Simulation summary

According to r²SCAN+rVV10, the reaction H* + H* → H2(g) (recombinative desorption) at two bonded surface atoms (Ge-H and Ge-H) on H/Ge(110) (1.36 nm² cell) (remark: this method missed its lab check on barriers) has a barrier height of 2.46 eV and a reverse reaction barrier relative to the adsorbed product state of 1.12 eV.
According to ωB97M-V//r²SCAN+rVV10, the reaction N-H* + butanal → N-(butanal·H)* on OH- and NH-terminated β-Si3N4(0001) (6.0 OH/nm², 6.0 NH/nm²) (1.50 nm² cell) (remark: r2SCAN+rVV10 missed its lab check on barriers; a lower path may exist; the slab has a lower form) has a ΔE‡ (from the adsorbed state) of 2.45 eV and an ETS relative to the separated reactants of 1.66 eV.
At the HSE06-D3(BJ)//r²SCAN+rVV10 level, the reaction O-H* + HfCl4 → O-HfCl3* + HCl (first ligand exchange) on α-quartz SiO2(0001) with 9.7 geminal silanols per nm² (1.44 nm² cell) (remark: r2SCAN+rVV10 missed its lab check on barriers; a higher saddle may lie on the way) shows a transition-state energy relative to the adsorbed state of 0.76 eV, an ETS relative to separated reactants of -0.39 eV, a reverse reaction barrier relative to the adsorbed product state of 0.34 eV and a ΔE‡_overall, largest rise from any state to a subsequent one, desorption step included of 0.77 eV.
At the ωB97M-V//r²SCAN+rVV10 level, the reaction [C2H5O]* + Mo(NtBu)2(NMe2)2 → NMe2* + [C2H5O]Mo(NtBu)2(NMe2) (Mo(NtBu)2(NMe2)2 = bis(tert-butylimido)bis(dimethylamido)molybdenum) at a full inhibitor layer of ethanol (bound by EtOH + OH* → C2H5O* + H2O; 5.4 per nm²), less one molecule per cell, on amorphous Al2O3 with 7.2 OH/nm² (1.11 nm² cell) (remark: not checked against measurements; crowded by its periodic images; from a constrained structure, not a true saddle; one patch of a glass that a learned potential made; the constraint may raise the top; the slab has a lower form) shows a ΔE‡ (from the adsorbed state) of 1.77 eV.
At the r²SCAN+rVV10 level, the etch step (*Ge)(*GeH)(*Si)SiH + HCl(g) → (*GeH)(*Si)SiHCl + *GeH (HCl breaking the Si-Ge back bond) on (100)-oriented Si0.5Ge0.5 with a 2×1 surface whose dimer atoms each carry one H (at the Si that starts bonded to H at 1.49, Si at 2.36, Ge at 2.40 and Ge at 2.45 Å, whose 2.40 Å bond breaks, 1.22 nm² cell) (remark: this method missed its lab check on barriers; a lower path may exist; one random arrangement of the alloy) shows an intrinsic activation barrier (referenced to the adsorbed reactants) of 1.36 eV, a TS energy relative to isolated reactants of 1.16 eV, a ΔE‡_rev of 1.24 eV and an effective activation energy Ea,eff (greatest rise from any state to any later state) of 1.36 eV.
At the rev-vdW-DF2//r²SCAN+rVV10 level, the reaction MeSH → CH3S* + H* (by C-H scission; MeSH = methanethiol) on clean Ru(0001) surface (1.01 nm² cell) (remark: r2SCAN+rVV10 missed its lab check on barriers) shows a ΔE‡ (from the adsorbed state) of 0.61 eV and an ETS relative to the separated reactants of -0.96 eV.
According to HSE06-D3(BJ)//r²SCAN+rVV10, the reaction Ru(dmpd)2 → C14H21Ru* + H* (by C-H scission; Ru(dmpd)2 = bis(2,4-dimethylpentadienyl)ruthenium) on Cu2O(100) with bridging OH at an areal density of 5.6/nm², standing in for copper's native oxide (1.43 nm² cell) (remark: r2SCAN+rVV10 missed its lab check on barriers) has a ΔE‡ (from the adsorbed state) of 1.57 eV and an ETS relative to the separated reactants of 0.45 eV.
According to RPBE//r²SCAN+rVV10, the etch step (*Si)2(*SiCl)SiCl + HCl(g) → (*Si)2SiCl2 + *SiHCl (HCl breaking the Si-Si dimer bond) on mono-Cl-terminated Si(100)-(2×1) (one Cl bonded to each dimer atom) (1.18 nm² cell) (remark: r2SCAN+rVV10 missed its lab check on barriers; a lower path may exist) has a ΔE‡ relative to the adsorbed state of 2.27 eV, a transition state energy with respect to the separated reactants of 2.32 eV, a backward reaction barrier of 1.48 eV and a max_(i<j) (Ej − Ei) along the reaction path of 2.32 eV.
At the r²SCAN+rVV10 level, the reaction NMe3 → C3H8N* + H* (by C-H scission, on the surface's metal atoms; NMe3 = trimethylamine) on clean (100)-oriented TiN surface (1.16 nm² cell) (remark: this method missed its lab check on barriers) shows a ΔE‡ (from the adsorbed state) of 1.90 eV and an ETS relative to the separated reactants of 0.78 eV.
According to r²SCAN+rVV10, the reaction O-H* + O-SiMe2(NMe2)* → (O)2SiMe2* + HNMe2 (later ligand exchange; following O-H* + SiMe2(NMe2)2 → O-SiMe2(NMe2)* + HNMe2; the grafted Si is bonded to one O of the surface) on amorphous InGaZnO4 with 6.9 OH per nm² (1.16 nm² cell) (remark: this method missed its lab check on barriers; a higher saddle may lie on the way; may be largely strain; one patch of a glass that a learned potential made; the saddle covers only part of the step) has a barrier height of 1.15 eV.
According to r²SCAN+rVV10, the reaction SiH3Cl(g) → SiH3* + Cl* (dissociative adsorption) at two neighbouring top atoms (bare C and bare C) on otherwise H-terminated 4H-SiC(000-1) (0.98 nm² cell) (remark: this method missed its lab check on barriers; a spin crossing wasn't calculated; its electronic state is in doubt) has a transition-state energy relative to the adsorbed state of 0.56 eV, an ETS relative to separated reactants of 0.25 eV, a backward reaction barrier of 3.00 eV and a ΔE‡_overall, largest rise from any state to a subsequent one of 0.56 eV.
According to HSE06-D3(BJ)//r²SCAN+rVV10, the etch step CH3F(g) → CH3 (on 1 O) + F (on 1 Ti) (CH3F breaking its C-F bond) on pristine (101) facet of anatase TiO2 (1.16 nm² cell) (remark: not checked against measurements) has a ΔE‡ relative to the adsorbed state of 1.77 eV, a transition state energy with respect to the separated reactants of 1.19 eV and a backward reaction barrier of 2.42 eV.
According to ωB97M-V//r²SCAN+rVV10, the reaction CH3* + H* → CH4(g) (recombinative desorption) at two top atoms that surface each other across a trough (Ga-CH3 and N-H) on GaN (10-10) surface, otherwise clean (1.32 nm² cell) (remark: r2SCAN+rVV10 missed its lab check on barriers) has a barrier height of 1.74 eV and a reverse reaction barrier relative to the adsorbed product state of 0.84 eV.
At the optB88-vdW//r²SCAN+rVV10 level, the reaction Ta(NMe2)5 → Ta(NMe2)4* + NMe2* (Ta(NMe2)5 = pentakis(dimethylamido)tantalum) on clean W(110) surface (1.13 nm² cell) (remark: r2SCAN+rVV10 missed its lab check on barriers; the adsorbed molecule has a nearly broken bond) shows a ΔE‡ (from the adsorbed state) of -0.03 eV.
According to r²SCAN+rVV10, the reaction O-H* + RuCp2 → O-Ru(C5H5)* + CpH (RuCp2 = bis(cyclopentadienyl)ruthenium) on amorphous HfO2 with 6.7 OH per nm² (1.19 nm² cell) (remark: this method missed its lab check on barriers; one patch of a glass that a learned potential made) has a ΔE‡ (from the adsorbed state) of 2.12 eV and an ETS relative to the separated reactants of 1.04 eV.
At the HSE06-D3(BJ)//r²SCAN+rVV10 level, the reaction SiH4(g) + H* → SiH3* + H2(g) (exchange with a surface group; the molecule's H atom bonds to the surface group's H atom, and the rest of the molecule stays on the surface) at a surface N adatom on H-covered 2×2 AlN(0001) with adsorbed N adatoms (1.00 nm² cell) (remark: not checked against measurements) shows a transition-state energy relative to the adsorbed state of 2.66 eV, an ETS relative to separated reactants of 2.31 eV and a ΔE‡_overall, largest rise from any state to a subsequent one, desorption step included of 2.69 eV.
According to rev-vdW-DF2 on r²SCAN+rVV10 geometries, the reaction Zr-O + NH3 → Zr-NH2 + H-O of one molecule with one Zr-O bond in ZrO2 (amorphous) (at one 2.02 Å bond picked as typical, with the attacked Zr bonded to 7 O, and the leaving O to 3 Zr at angles of 107° and 145° to the bond) (remark: barely checked against measurements; a learned potential made the glass; other bonds change too; probably about 0.2 eV too low, to judge by coupled cluster on molecules; the search is unsure in glasses with a metal; includes the molecule's move from another atom, where it may react more easily; the attacked bond doesn't fully break) has an activation energy relative to the molecule's lowest-energy state next to the bond of 0.99 eV.
According to rev-vdW-DF2//r²SCAN+rVV10, the reaction HfCp(OMe)3 → C8H13HfO3* + H* (by C-H scission; HfCp(OMe)3 = (cyclopentadienyl)trimethoxohafnium) on bare Mo(110) (1.12 nm² cell) (remark: r2SCAN+rVV10 missed its lab check on barriers) has a ΔE‡ (from the adsorbed state) of 0.44 eV and an ETS relative to the separated reactants of -2.45 eV.
According to HSE06-D3(BJ)//r²SCAN+rVV10, the reaction NH3(g) → NH2* + H* (dissociative adsorption; NH2 goes to the Ga atom and H to the N atom) at two bonded surface atoms (bare Ga and bare N) on clean Al0.25Ga0.75N (10-10) facet (1.29 nm² cell) (remark: r2SCAN+rVV10 missed its lab check on barriers; one random arrangement of the alloy; the adsorbed state is at another site) has a transition-state energy relative to the adsorbed state of 1.17 eV.
According to ωB97M-V//r²SCAN+rVV10, the reaction Al(CH3)3(g) → Al(CH3)2* + CH3* (dissociative adsorption; Al(CH3)2 goes to the As atom and CH3 to the Ga atom) at two bonded surface atoms (bare Ga and bare As) on clean GaAs (110) facet (1.35 nm² cell) (remark: r2SCAN+rVV10 missed its lab check on barriers) has a transition-state energy relative to the adsorbed state of 0.19 eV, an ETS relative to separated reactants of -1.03 eV and a backward reaction barrier of 0.37 eV.